HSE06 run on tetragonal CaTiO3, ε = +2.4% along [100], all other strain components zero (remark: doubtful) finished: hole conductivity effective mass (directional harmonic mean) = 1.710 mₑ
PBEsol run on NaMoIn2F6 (space group Fm-3m) (remark: doubtful) finished: hole conductivity effective mass (directional harmonic mean) = 7.121 mₑ
HSE06+D3(BJ) run on C10H8Cl2F2N2Pt (space group P-1), pressure: 0.5 GPa (remark: doubtful) finished: hole conductivity effective mass (directional harmonic mean) = 8.310 mₑ
PBEsol run on LiAlZr2O6 (space group Pmm2) (remark: doubtful) finished: hole conductivity effective mass (directional harmonic mean) = 1.805 mₑ
TM run on PbCd4Se5 (space group Imm2) finished: hole conductivity effective mass (directional harmonic mean) = 2.361 mₑ
PBEsol run on YSc2In2N5 (space group C2/m) finished: hole conductivity effective mass (directional harmonic mean) = 0.552 mₑ, E − E(Imm2 ordering) = -5.848 meV per atom
LAK run on Sb2SeS2, two-dimensional (2D) nanosheet finished: hole conductivity effective mass (directional harmonic mean) = 0.892 mₑ
LDA run on ZnAl2HfN4 (space group I-42m) finished: hole conductivity effective mass (directional harmonic mean) = 2.009 mₑ, Hill shear modulus = 73.44 GPa, E_Hill = 195.2 GPa, C11 = 236.4 GPa, C12 = 160.7 GPa